DFT results

At the DFT-r2SCAN level, the (001) facet of K3W2Mo4As6 (potassium tungsten molybdenum arsenide) (I4/mmm, No. 139) shows a surface energy of 0.35 J/m².